[PBE] rock-salt RbF [Fm-3m], (001) surface, 8.6 Å film: conduction band minimum below the vacuum level = 0.88 eV
[PBE] (110) B1 barium telluride surface, 12.5 Å thick layer: conduction band minimum below the vacuum level = 2.60 eV; vs expt.: BaTe (cubic, Fm-3m): electron affinity = 1.43 eV (298 K)
[PBE] (001) rutile germanium dioxide surface [P4₂/mnm, #136], 5.8 Å thick layer: conduction band minimum below the vacuum level = 5.71 eV
[PBEsol] (100) alpha-rubidium tetrafluoroaluminate surface [P4/mbm, #127], 10.4 Å thick layer: conduction band minimum below the vacuum level = 1.47 eV
[PBE] (112̄0) rhombohedral ZnSiSb₂ surface [R3m, #160], 4.3 Å thick layer: conduction band minimum below the vacuum level = 4.35 eV
[LDA] AgBiOCl2 [Cmcm], sheet, 1 layer: conduction band minimum below the vacuum level = 3.86 eV
[optB86b-vdW] monoclinic tungsten sulfoselenide [C2/m, #12], 2D sheet, 2 ML: conduction band minimum below the vacuum level = 3.95 eV
[PBE] (112̄0) rhombohedral ordered Sc₀.₅Al₀.₅N surface [R3̄m, #166], 6.1 Å thick layer: conduction band minimum below the vacuum level = 2.54 eV